Computed values

| formula | symmetry | system | method | remark | result |
|---|---|---|---|---|---|
| In6GaAs5Sb2 | Cm | - | HSE06 | - | theoretical gap between filled and empty levels 0.093 eV |
| VCo$_{2}$NiSi$_{5}$ | P3m1 | germanium substitutional on silicon (site 1 of 5), 1 in 20 | r2SCAN+rVV10 | - | substitution energy 0.7 eV |
| TiGa$_{2}$ | I4$_{1}$/amd | (001) facet, 18.1 Å film | HSEsol | doubtful: it includes the strain energy of another functional's geometry | surface energy 1.6 J/m² |
| MgZn4O5 | Immm | (010) surface, 6.4 Å film | r2SCAN+D3(BJ) | - | ionization potential 5.1 eV |
| PbSe$_{2}$ | Pa$\bar{3}$ | bismuth substitutional on selenium, 1 in 16 | r2SCAN | - | substitution energy 0.9 eV |
| Bi$_{4}$Se$_{2}$S | C2/m | - | GFN1-xTB (tight binding) | - | volume 27 Å³ per atom |
| HgIn$_{2}$PbI$_{4}$ | C2/m | - | r2SCAN | - | energy of formation -0.7 eV per atom |
| SrIrIn$_{2}$ | Cmcm | (001) facet, 16.1 Å film | LDA | - | density of states within about 0.2 eV of the Fermi level 0.539 states/eV per atom |
| Y2Ga3Al3 | R-3m | (10-11) surface, 10.4 Å film | optB86b-vdW | - | density of states within about 0.2 eV of the Fermi level 0.447 states/eV per atom |
| Zr6AuAg | I4/mmm | neutral Au vacancy, 32-atom cell, from the pure elements | SOGGA11 | doubtful: it includes the strain energy of another functional's geometry | defect formation energy 2.0 eV |
| Au$_{3}$SnP$_{7}$ | P2$_{1}$/m | antimony substitutional on tin, 1 in 4 | HSE06 | - | theoretical gap between filled and empty levels 0.000 eV |
| BaFeCuGa$_{5}$ | C2/m | - | PBEsol | - | net moment 0.1 μB per atom |
| BaSrLaFeO$_{6}$ | F$\bar{4}$3m | - | B1WC | not the ground state; doubtful: it includes the strain energy of another functional's geometry | energy of mixing from Ba2LaFeO6 and Sr2LaFeO6 in the Fm-3m structure 1.827 meV/atom |
| Ta10Ge7 | P-31m | Zn substituting for Ge (6-fold site), 1 in 14 | HSE06 | - | density of states within about 0.4 eV of the Fermi level 0.372 states/eV per atom |
| Hg$_{2}$NbF$_{6}$ | P$\bar{3}$1m | - | LDA | - | density of states within about 0.4 eV of the Fermi level 0.093 states/eV per atom |
| Ca$_{2}$Zn$_{3}$Ga$_{4}$Sn | P$\bar{4}$m2 | neutral zinc-site vacancy (5-fold site), 30-atom cell, from the pure elements | BLYP | doubtful: it includes the strain energy of another functional's geometry | defect formation energy 0.5 eV |
| ZrTe | P$\bar{6}$m2 | titanium substitutional on zirconium, 1 in 18 | r2SCAN | - | substitution energy 0.8 eV |
| Mg6InGa5 | C2/m | (010) surface, 19.3 Å film | HSE06 | - | work function 3.8 eV |
| ZrNbGa | I4/mmm | (100) facet, 9.6 Å film | HSE12s | - | theoretical band gap 0.0 eV |
| gamma''-FeN | - | - | HSE03 | - | theoretical band gap 0.0 eV |
| RhPt$_{2}$Zn | I4/mmm | - | r2SCAN | - | density of states within about 0.4 eV of the Fermi level 0.726 states/eV per atom; spin polarisation near the Fermi level 13.15 %; largest spin moment on one atom 0.729 μB |
| L12 TaRh$_{3}$ | - | magnesium substitutional on tantalum, 1 in 8 | PBEsol | - | density of states within about 0.4 eV of the Fermi level 0.692 states/eV per atom |
| Ti2VMo5 | I4/mmm | - | HISS | - | density of states within about 0.4 eV of the Fermi level 0.880 states/eV per atom |
| LaZn$_{4}$ | Cmcm | neutral zinc-site vacancy (site 1 of 3), 30-atom cell | r2SCAN | - | mean outward shift of the defect site's first shell of neighbours -0.024 Å; largest shift of a host atom 0.100 Å |
| Cu$_{2}$SnTe$_{3}$ | Imm2 | (010) facet, 12.9 Å film | WC | - | density of states within about 0.2 eV of the Fermi level 0.103 states/eV per atom |
| Cd$_{3}$Hg$_{9}$S$_{10}$Se$_{2}$ | Pm | - | PET-OMAD-S (machine-learned potential) | - | shear modulus (Hill average) 14.21 GPa; Young's modulus (Hill average) 39.37 GPa; highest zone-centre vibration of the computed cell 284.0 cm⁻¹; energy of mixing from Cd6S5Se and Hg6S5Se in the R3m structure 0.722 meV/atom; Poisson's ratio (Hill average) 0.385; longitudinal speed of sound in a polycrystal 3.283 km/s |
| SiSn | P4$_{3}$22 | (001) facet, 4.5 Å film, hydrogen-capped | PBEsol | - | electron affinity 3.1 eV |
| NbRh$_{5}$Si | P4/mmm | neutral silicon on the rhodium site (11-fold site), 28-atom cell, from the pure elements | r2SCAN | - | defect formation energy -0.3 eV |
| Ba4La3YTe8 | R-3m | neutral Te vacancy (next to 3 Ba and 3 La), 32-atom cell | r2SCAN | - | density of states within about 0.4 eV of the Fermi level 0.581 states/eV per atom |
| B19 WIr | Pmma | (110) facet, 8.2 Å film | HSE06 | - | theoretical band gap 0.0 eV |
| Ca$_{2}$Al$_{2}$SiGeO$_{8}$F$_{2}$ | C2 | - | r2SCAN | - | mean electron mass 0.48 electron masses |
| OsTlCl$_{6}$ | R$\bar{3}$m | neutral chlorine on the osmium site, 32-atom cell, from the pure elements | r2SCAN | - | defect formation energy 6.7 eV |